Computed values

When the point defect S_Se (3-fold site) in a sheet of HfSe₃ (1 of 48 replaced) is calculated with r²SCAN+D3(BJ)-ATM (remark: doubtful: it includes the strain energy of another functional's geometry), the ΔE_sub is -0.3 eV.
When Na substituting for Ca in CaYNi2As2 (space group P-3m1) (1 in 4) is calculated with DFT-PBEsol, the ΔE_sub is 1.9 eV.
When Ag substituting for Zn (next to 4 Al and 8 Zn) in Zn3Al (space group P4/mmm) (1 in 24) is calculated with DFT-PBEsol (remark: doubtful), the ΔE_sub is -0.2 eV.
We ran MS-PBEl on the point defect P_S (site 5 of 5) in Hf₂Zr₂S₅Se₃ (space group P3m1) (1 of 15 replaced) (remark: doubtful: it includes the strain energy of another functional's geometry) and found that its ΔE_sub is 2.9 eV.
When the point defect Cd_Tl (site 1 of 4) in Tl₄SiS₄ (space group Cc) (1 of 16 replaced) is calculated with DFT-PBEsol (remark: doubtful), the ΔE_sub is 0.9 eV.
When the point defect Co_Rh (site 1 of 3) in Sr₂Rh₄CuSb₃ (space group C222) (1 of 12 replaced) is calculated with DFT-r2SCAN (remark: doubtful), the ΔE_sub is 1.1 eV.
We ran optB88-vdW on the point defect W_Mo (4-fold site) in MoRuCoSi₃ (space group R3m) (1 of 6 replaced) (remark: doubtful: it includes the strain energy of another functional's geometry) and found that its ΔE_sub is 0.2 eV.
We ran r²SCAN+SOC on P substituting for S (site 3 of 3) in Pb4S3Se (space group Cmmm) (1 in 12) and found that its ΔE_sub is 1.8 eV.
When Zr substituting for Hf in Hf2Pd9Sn (space group P4/mmm) (1 in 4) is calculated with PET-OMat-S (machine-learned potential), the ΔE_sub is 0.2 eV.
We ran DFT-r2SCAN on the point defect Y_Zr in Zr₆GaBi (space group Pm-3) (1 of 24 replaced) and found that its ΔE_sub is 0.3 eV.
We ran optPBE-vdW on the point defect As_N in La₃AlN (space group R-3m) (1 of 7 replaced) (remark: doubtful: it includes the strain energy of another functional's geometry) and found that its ΔE_sub is 2.5 eV.
We ran AM05 on the point defect Cr_Fe (site 2 of 2) in FeSi₂ (space group Cmce) (1 of 8 replaced) (remark: doubtful: it includes the strain energy of another functional's geometry) and found that its ΔE_sub is 1.5 eV.
We ran r²SCAN+rVV10 on the point defect C_P in In₆PAs₂Sb₃ (space group P3m1) (1 of 4 replaced) and found that its ΔE_sub is 3.4 eV.
When the point defect Sn_Al (8-fold site) in Ca₃Ag₂Al₉ (space group C2/m) (1 of 18 replaced) is calculated with PET-MAD-S 1.6 (machine-learned potential), the ΔE_sub is -0.1 eV.
We ran DFT-r2SCAN on the point defect Be_Zn in ilmenite ZnSnO₃ (1 of 8 replaced) and found that its ΔE_sub is -1.2 eV.
When the point defect Se_Te (next to 4 Hg) in MgCd₂Hg₂Te₅ (space group F222) (1 of 15 replaced) is calculated with DFT-HSE06, the ΔE_sub is 0.0 eV.